Computed values

crystal & symmetry & system & method & remark & E_form [eV/atom] \\
\hline
trigonal Cr-Pt-Ga compound CrPtGa & No. 156 & - & LDA & doubtful: it includes the strain energy of another functional's geometry & 0.00 \\
Ti6In2O & Fm-3m & - & RPA@r2SCAN & - & -0.79 \\
trigonal ordered Hf0.75Zr0.25Se1.75Te0.25 & No. 156 & - & rev-vdW-DF2 & - & -1.29 \\
orthorhombic MgTa2S4 (magnesium tantalum sulfide) & No. 58 & - & GGA-PBEsol & - & -1.29 \\
rhombohedral ordered Na0.5Li0.5TaO3 & No. 146 & 23% unlike-species pairs, R3 ordering & GGA-PBEsol & - & -2.52 \\
MnCo3 & P-6m2 & - & GGA-PBEsol & doubtful & 0.01 \\
tetragonal Sc5Ag4Si (scandium silver silicide) & No. 123 & - & GGA-PBEsol & - & -0.37 \\
orthorhombic GeRuSi & No. 62 & - & GGA-PBEsol & - & -0.33 \\
orthorhombic PdNiRb2Cs2Se4 & No. 25 & - & r2SCAN+rVV10 & - & -1.00 \\
monoclinic ZrPt2Se6 (zirconium platinum selenide) & No. 12 & - & r2SCAN+D3(BJ) & - & -0.78 \\
monoclinic Ba2SbSnAs & No. 11 & - & PET-OMat-S (machine-learned potential) & - & -0.81 \\
cubic AgBaCoH6 (silver barium cobalt hydride) & No. 216 & - & r2SCAN-L & - & -0.24 \\
trigonal Ta2ZrSiC4 & No. 156 & - & HSE & - & -0.06 \\
monoclinic Ag5Se2Cl & No. 12 & - & PET-OMat-S (machine-learned potential) & - & -0.18 \\
cubic Nb-Pt compound NbPt & No. 221 & - & r²SCAN & - & -0.31 \\
GaSiTe3 & C2/m & - & LDA & doubtful: it includes the strain energy of another functional's geometry & -0.12 \\